compound	case	functional	remark	lower bound on log₁₀(r_TiN(100)/r_Si₃N₄) at 150 °C	lower bound on log₁₀(r_TiN(100)/r_Si₃N₄) at 250 °C	lower bound on log₁₀(r_TiN(100)/r_Si₃N₄) at 350 °C	upper limit of the base-10 logarithm of the uptake rate on TiN(100) relative to Si₃N₄ at 150 °C	upper limit of the base-10 logarithm of the uptake rate on TiN(100) relative to Si₃N₄ at 250 °C	upper limit of the base-10 logarithm of the uptake rate on TiN(100) relative to Si₃N₄ at 350 °C
bare TiN(100) compared with a-Si₃N₄ terminated by 4.3 NH₂ and 4.3 NH groups per nm²	initial uptake of (2,4-dimethylpentadienyl)(ethylcyclopentadienyl)ruthenium after the inhibitor bis(dimethylamino)dimethylsilane (100 Pa; a layer with a one-molecule gap in each cell wherever it stays), precursor at 10 Pa	transition-state theory on rev-vdW-DF2//r2SCAN+rVV10 (no better than guessing on published processes)	this method missed its lab check on sticking probabilities; first steps on ideal surfaces, not a film's selectivity; one patch of a glass that a learned potential made; the limits are for a further step that takes 1 s or no time; the slab has a lower form; this approach missed its lab check on selectivity; uptake on Si3N4 may be too low; uptake on TiN(100) is rough	0.1	3.3	1.1	10.7	7.4	5.2